Computed values

compound  symmetry  functional  result
NiSnSbO6  C2/c  r²SCAN+U  average Ni Bader charge 1.44 e; average Sn Bader charge 2.56 e; average Sb Bader charge 3.03 e; average O Bader charge -1.17 e
Mn3Ir4Ga  Pmmm  r2SCAN  average Mn Bader charge 0.97 e; average Ir Bader charge -0.93 e; average Ga Bader charge 0.83 e
BaI$_3$  P$\bar{1}$  r²SCAN+rVV10  average Ba Bader charge 1.51 e; average I Bader charge -0.50 e
Y3Rh2AgIn3  P-62m  r2SCAN  average Y Bader charge 1.66 e; average Rh Bader charge -1.62 e; average Ag Bader charge -0.91 e; average In Bader charge -0.28 e
Au$_4$Rb$_5$  P2$_1$/c  r2SCAN  average Rb Bader charge 0.73 e; average Au Bader charge -0.92 e
Li$_3$NpSe$_6$V$_2$  P$\bar{1}$  r2SCAN  average Li Bader charge 0.90 e; average Np Bader charge 1.84 e; average V Bader charge 1.35 e; average Se Bader charge -1.21 e
Ir$_2$Sc$_3$Zn  Cmmm  r2SCAN  average Sc Bader charge 1.58 e; average Ir Bader charge -1.93 e; average Zn Bader charge -0.88 e
Cs3HTe  Pm-3m  r²SCAN+rVV10  average Cs Bader charge 0.74 e; average H Bader charge -0.74 e; average Te Bader charge -1.48 e
AuRhS2  P2/c  r2SCAN  average Au Bader charge 0.18 e; average Rh Bader charge 0.63 e; average S Bader charge -0.40 e
Mn$_2$O$_8$P$_2$Sr  R$\bar{3}$  r²SCAN+U  average Sr Bader charge 1.72 e; average Mn Bader charge 1.57 e; average P Bader charge 3.85 e; average O Bader charge -1.57 e
Ca$_2$O$_3$Pd  Immm  r2SCAN  average Ca Bader charge 1.56 e; average Pd Bader charge 0.75 e; average O Bader charge -1.29 e
CsO$_{12}$P$_3$Th$_2$  C2/c  r2SCAN  average Cs Bader charge 0.90 e; average Th Bader charge 2.95 e; average P Bader charge 3.87 e; average O Bader charge -1.54 e
Fe$_2$NiTi$_3$  P4/mmm  r2SCAN  average Ti Bader charge 1.27 e; average Fe Bader charge -1.26 e; average Ni Bader charge -1.29 e
BO$_8$P$_2$RbZn  P$\bar{1}$  r2SCAN  average Rb Bader charge 0.92 e; average Zn Bader charge 1.40 e; average B Bader charge 2.46 e; average P Bader charge 3.89 e; average O Bader charge -1.57 e
Cl$_6$MnTlV  C2  r²SCAN+U+rVV10  average Tl Bader charge 0.80 e; average Mn Bader charge 1.46 e; average V Bader charge 1.79 e; average Cl Bader charge -0.67 e
Ag$_5$BiS$_6$  C2/m  r2SCAN  average Ag Bader charge 0.54 e; average Bi Bader charge 1.36 e; average S Bader charge -0.68 e
LiMo$_6$S$_8$  R$\bar{3}$  r2SCAN  average Li Bader charge 0.92 e; average Mo Bader charge 1.06 e; average S Bader charge -0.91 e
Ag$_3$Pd$_2$Sr$_4$  C2/m  r2SCAN  average Sr Bader charge 1.21 e; average Pd Bader charge -1.14 e; average Ag Bader charge -0.85 e
Am$_2$CoO$_4$  P$\bar{1}$  r²SCAN+U  average Co Bader charge 1.38 e; average Am Bader charge 1.97 e; average O Bader charge -1.33 e
AmLa$_3$Li$_2$O$_{12}$Sb$_2$  P1  r2SCAN  average Li Bader charge 0.91 e; average La Bader charge 2.17 e; average Am Bader charge 2.12 e; average Sb Bader charge 3.00 e; average O Bader charge -1.37 e
Ga$_6$IrRh$_5$  Immm  r2SCAN  average Rh Bader charge -0.64 e; average Ir Bader charge -1.01 e; average Ga Bader charge 0.70 e
Au$_3$Ba$_2$CuGe$_4$  P$\bar{4}$m2  r2SCAN  average Ba Bader charge 1.30 e; average Cu Bader charge -0.06 e; average Au Bader charge -0.85 e; average Ge Bader charge 0.00 e
Rb2NaAlCl6  Fm-3m  r²SCAN+rVV10  average Rb Bader charge 0.88 e; average Na Bader charge 0.88 e; average Al Bader charge 2.48 e; average Cl Bader charge -0.85 e
BaLaAu2  Pmn21  r2SCAN  average Ba Bader charge 1.18 e; average La Bader charge 1.49 e; average Au Bader charge -1.34 e
Bi$_3$SnTi$_{12}$  Pmmm  r2SCAN  average Ti Bader charge 0.56 e; average Sn Bader charge -1.78 e; average Bi Bader charge -1.63 e
Cl$_6$CsMgV  C2  r²SCAN+U+rVV10  average Cs Bader charge 0.90 e; average Mg Bader charge 1.74 e; average V Bader charge 1.80 e; average Cl Bader charge -0.74 e
LaSr  P4/nmm  r2SCAN  average Sr Bader charge 0.55 e; average La Bader charge -0.53 e
WCoRh2  Amm2  r2SCAN  average W Bader charge 0.99 e; average Co Bader charge 0.06 e; average Rh Bader charge -0.52 e
C$_{14}$H$_{11}$LiO$_4$  P$\bar{1}$  r²SCAN+rVV10  average Li Bader charge 0.91 e; average H Bader charge 0.12 e; average C Bader charge 0.21 e; average O Bader charge -1.30 e
AgF$_6$Sb  P$\bar{3}$1c  r2SCAN  average Ag Bader charge 0.88 e; average Sb Bader charge 3.39 e; average F Bader charge -0.71 e
FePRu  P4/nmm  r2SCAN  average Fe Bader charge 0.49 e; average Ru Bader charge 0.10 e; average P Bader charge -0.58 e
Br$_6$LiNaSr$_2$  R3  r²SCAN+rVV10  average Na Bader charge 0.87 e; average Li Bader charge 0.92 e; average Sr Bader charge 1.60 e; average Br Bader charge -0.83 e